Simulation summary

[r2SCAN] amorphous InGaZnO4 of low density (5.53 g/cm³), O atom (neighbours Zn at 2.03 Å (which has 4 O), In at 2.05 Å (4 O), In at 2.10 Å (5 O); 2.81 Å from the defect) at an O vacancy holding one H (charge +1; as H on metal; the missing O was bonded to 3 In and 1 Ga; nearest metals Ga at 1.9 Å, In at 2.3 Å, In at 2.4 Å, In at 2.5 Å and In at 3.0 Å) (remark: such values missed their lab check; a learned potential made the glass): ¹⁷O quadrupole coupling constant (C_Q) = 6.60 MHz, quadrupolar asymmetry parameter η_Q = 0.35
[r2SCAN+rVV10] OH-terminated amorphous SiO2 (4.1 OH nm⁻²), reaction O-H* + ZrCp(NMe2)3 → O-Zr(NMe2)3* + CpH (ZrCp(NMe2)3 = (cyclopentadienyl)tris(dimethylamido)zirconium), surface cell area 1.45 nm² (remark: not checked against measurements; includes a surface proton's move; one patch of a glass that a learned potential made; the slab has a lower form): energy change of reaction from isolated reactants to adsorbed products = -1.06 eV, reaction energy between isolated reactants and isolated products = -0.65 eV, ΔE_des (gaseous product) = 0.41 eV
[r2SCAN on r2SCAN+rVV10 geometries] a vacancy of O at the 180° domain wall on (010) in polar orthorhombic (Pca21) HfO2, with the tetragonal pattern reversed and the polar layers in register, which is locally Pbca, charge +2, defect at (0.25, 0.75, 0.25) of the non-polar parent's cell, 3-fold O site, one defect per 106 Å² of wall, wall moving with oxygen crossing the cation plane (remark: not checked against measurements; uncorrected for its images' field, which can attract the wall): energy barrier for the domain wall to step through the defect in the easier direction = 1.502 eV, activation energy for the domain wall to step through the defect (harder direction) = 1.585 eV, overall energy barrier for the domain wall to pass the defect, easier direction = 1.950 eV, overall energy barrier for the domain wall to pass the defect, harder direction = 1.951 eV
[rev-vdW-DF2] reaction Si(CH3)3(N(C(CH3)(NCH3))(CH3))* → Si(CH3)2(N(C(CH3)(NCH3))(CH3))* + CH3* on Ru(0001) (remark: this method missed its lab check): activation energy (E_a) relative to the adsorbed reactant state = 0.54 eV, transition-state energy referenced to the vapour-phase reactant = -1.52 eV
[r2SCAN+rVV10] Si(100) 2×1 with both atoms of every dimer bearing one H, etch step (*Ge)2(*SiH)SiH + H(g) → (*Ge)(*SiH)SiH2 + *Ge• (H• breaking the Si-Ge back bond, from the Si side; Ge in place of two of the site's Si neighbours), 1.18 nm² supercell (remark: this method missed its lab check on barriers; no saddle was found; semilocal DFT tends to lower or remove radicals' barriers): activation energy referenced to the starting configuration of the path = 0.00 eV